DFT results

| crystal | symmetry | theory | remark | result |
|---|---|---|---|---|
| monoclinic K2SnP2O7 | P21/c | DFT-r2SCAN | - | energy above hull (E_hull) 0.0 meV atom⁻¹; cohesive energy of the solid 4.95 eV per atom; density 3.20 g/cc; energy of formation including the spin-orbit interaction -2.309 eV per atom |
| YMn9Si2 | I41/amd | DFT-r2SCAN | - | density of electronic states at εF 0.65 per eV per atom |
| cubic ordered Ba0.5Ca0.5Rh2 | F-43m | DFT-r2SCAN | metallic, and in good metals electrons carry most of the heat | Pugh's ratio B/G 3.54; longitudinal wave velocity 4.32 km s⁻¹; vt 1.96 km s⁻¹; mean acoustic wave velocity 2.21 km s⁻¹; Debye temperature θD 247 K; lower limit of lattice thermal conductivity 0.64 W/(m K) |
| rhombohedral LiIn2PuBr6 | R-3 | r2SCAN+rVV10 shifted to the HSE06 gap | - | n∞ 1.96; electronic contribution to the dielectric constant 3.84; n(589 nm) 2.01; long-wavelength refractive-index anisotropy 0.059; Δn(589 nm) 0.066; Abbe value 25 |
| cubic Al3Ge | Pm-3m | DFT-r2SCAN | - | Al 3p electron count per atom (filled states) 1.9; occupied Al 3p band center relative to the Fermi level -4.94 eV; Ge 4s electron count per atom (filled states) 1.5; occupied Ge 4s band center relative to the Fermi level -7.84 eV; Ge 4p electron count per atom (filled states) 2.7; occupied Ge 4p band center relative to the Fermi level -4.42 eV |
| orthorhombic AcO(NO3) | Pmmn | DFT-r2SCAN | - | average electron effective mass 7.10 m0 |
| hexagonal ScBi | P63/mmc | r2SCAN+rVV10 | - | Sc 3d electron count per atom (filled states) 1.7; occupied Sc 3d band center relative to the Fermi level -2.01 eV; Bi 6s electron count per atom (filled states) 1.7; occupied Bi 6s band center relative to the Fermi level -10.94 eV; Bi 6p electron count per atom (filled states) 4.0; occupied Bi 6p band center relative to the Fermi level -2.46 eV |
| rhombohedral Sc3Pd4 | R-3 | DFT-r2SCAN | - | average Sc Bader charge 1.63 e; average Pd Bader charge -1.22 e |